Simulation summary

compound, system, functional, remark, result
Zn at the symmetric tilt GB in hcp Ru with boundary plane (11-21) and tilt axis [1-100], GB solute coverage = 1.19 atoms nm⁻², PBEsol, the same calculation in r2SCAN missed its lab check, segregation energy from its most stable site in bulk Ru (negative if bound) (most stable site) -0.62 eV
Cu diffusion along the coincidence interface of Ru(0001) with TiN(001), "matched at 16:11 surface cells, rotated by 4.3°, TiN strained by 3.1% and -0.2%", PBEsol, the same calculation in r2SCAN missed its lab check; an idealized interface, segregation energy from its most stable site in bulk Ru (negative if bound) -1.39 eV